Q: What does LDA give for tetragonal Ge2CdBi2 (#139)?
A: The density of electronic states g(E) within roughly 0.2 eV on either side of the Fermi level is 0.424 states/eV per atom.

Task: estimate the GGA-PBEsol result for tetragonal indium monobismuthide (#129) ((110) biaxial strain, ε = +1.6%) (remark: doubtful: it relaxed to a cell whose proportions differ from the given one's by over 8%).
Answer: density of electronic states g(E) within roughly 0.2 eV on either side of the Fermi level 0.266 states/eV per atom, average band velocity magnitude at E_F 6.438 10⁵ m/s, E_strain 3.130 meV/atom and mean in-plane stress σ_∥ (positive = tensile) 0.997 GPa

Task: estimate the GGA-PBEsol result for hexagonal Pd2AgCu2In (#187) (pressurized to 4 GPa).
Answer: density of electronic states g(E) within roughly 0.2 eV on either side of the Fermi level 0.353 states/eV per atom

Q: What does LDA+SOC give for tetragonal Zr2WAl (#123) (keeping the Ti2WAl lattice)?
A: The density of electronic states g(E) within roughly 0.2 eV on either side of the Fermi level is 0.593 states/eV per atom and the average band velocity magnitude at E_F is 4.252 10⁵ m/s.

Task: estimate the GGA-PBEsol result for tetragonal Ta5CoSi2 (#115).
Answer: density of electronic states g(E) within roughly 0.2 eV on either side of the Fermi level 0.668 states/eV per atom, Hill shear modulus 86.03 GPa, Young's modulus (Voigt–Reuss–Hill average) 227.7 GPa, elastic tensor component C11 382.0 GPa, elastic tensor component C12 128.1 GPa and elastic tensor component C13 117.2 GPa

Q: What does r²SCAN give for orthorhombic TiWMoCo (#44) (keeping the TiNbMoCo lattice)?
A: The density of electronic states g(E) within roughly 0.2 eV on either side of the Fermi level is 0.724 states/eV per atom, the average band velocity magnitude at E_F is 3.920 10⁵ m/s, the spin polarization around the Fermi energy is 22.75 %, the Hill shear modulus is 81.64 GPa, the Young's modulus (Voigt–Reuss–Hill average) is 215.7 GPa and the largest local spin magnetic moment μ_spin is 1.661 μB.

Task: estimate the r²SCAN result for orthorhombic ZrTi5AlAs2 (#38).
Answer: density of electronic states g(E) within roughly 0.2 eV on either side of the Fermi level 0.401 states/eV per atom

Task: estimate the LDA result for cubic ScAg4Sn (#216).
Answer: density of electronic states g(E) within roughly 0.2 eV on either side of the Fermi level 0.667 states/eV per atom